rev-vdW-DF2 predicts that CCHC adsorbed on Co(0001) has a shortest C–Co bond length between adsorbate and surface of 1.87 angstrom, a length of the C–C bond in the adsorbed state of 1.44 angstrom and a r(C–H) within the adsorbate of 1.10 angstrom. rev-vdW-DF2 predicts that CoCp2 adsorbed on Al/Co-terminated CoAl(110) (remark: the program warned about an electronic state) has a shortest C–Co bond length between adsorbate and surface of 2.06 angstrom, a shortest H–Co bond length between adsorbate and surface of 1.67 angstrom, a longest Co-C bond length in the adsorbate of 2.15 angstrom, a longest C-H bond length in the adsorbate of 1.19 angstrom and a maximum C–C bond distance in the adsorbate of 1.47 angstrom.